Calculated properties

| formula | system | method | remark | result |
|---|---|---|---|---|
| α-quartz SiO2(10-10) surface with 7.6 vicinal Si-OH groups per nm² | etch step (*O)SiF3 + H2O(g) → *OH + SiF3(OH)(g) (H2O breaking the last Si-O back bond; once the site has reacted with 2 HF), lateral cell size: 1.31 nm² | transition-state theory on r2SCAN+rVV10 | this method missed its lab check on barriers | log10 of the elementary-step rate per free surface site in s⁻¹ from the gas at p = 1 Torr and T = 250 °C -3.6; log10 of the elementary-step rate per free surface site in s⁻¹ from the gas at p = 1 Torr and T = 600 °C -1.6; log10 of the rate constant in s⁻¹ for reaction from the adsorbed state at 25 °C -8.0; log10 of the rate constant in s⁻¹ for reaction from the adsorbed state at 250 °C 0.5; log10 of the rate constant in s⁻¹ for reaction from the adsorbed state at 600 °C 4.9 |
| fcc Co | Pt at a substitutional site (PtCo) | RPBE | this method missed its lab check | relaxation volume 5.7 Å3; dE_f/dε for biaxial strain in the (111) plane, tension positive -97 meV/%; formation energy change per unit tensile strain under [100] uniaxial stress -18 meV/% |